{"formula": "Ir(111)-(2×2) with 0.25 ML of O in fcc sites", "case": "surface O atom (bonded to Ir, and to Ti of the adsorbate; 0.8 Å above the adsorbate-free surface's top heavy atom) beside reacted TiI4 (split into I3Ti (on Ir and O) and I (on Ir)), coverage 0.98 per nm²", "xc": "r²SCAN+rVV10", "remark": "other products may be lower", "d(O–Ir) [Å]": 2.08, "substrate–adsorbate bond distance d(O–Ti) [Å]": 1.71}